Calculated properties

Q: What does r²SCAN give for Ti10Ge3Sb3 (space group P-62m, No. 189)?
A: The partial DOS of Ti 3d states at E_F per eV and Ti atom is 1.01, the partial DOS of Ge 4s states at E_F per eV and Ge atom is 0.007, the partial DOS of Ge 4p states at E_F per eV and Ge atom is 0.064, the partial DOS of Sb 5s states at E_F per eV and Sb atom is 0.008 and the partial DOS of Sb 5p states at E_F per eV and Sb atom is 0.052.